Computed values

* Rb<sub>7</sub>Au<sub>5</sub>O<sub>2</sub> (space group Immm), N substitutional on O, sublattice concentration 1/4: HSE06 hybrid DFT net spin magnetisation per cell 1 μB, maximum atom-resolved spin moment 0.535 μB
* CaTiF6 (space group Fm-3m), (001) surface, 12.3 Å film: DFT (PBEsol) calculated direct band gap 4.633 eV
* PtNiAl<sub>2</sub> (space group I-4m2): DFT (PBEsol) electronic DOS in a window of about ±0.4 eV centered on the Fermi energy 0.268 states/eV per atom
* SrTcO<sub>3</sub> (100) surface (space group C2/m), thickness t = 18.2 Å: BLYP (remark: doubtful: it includes the strain energy of another functional's geometry) surface formation energy 0.3 J/m²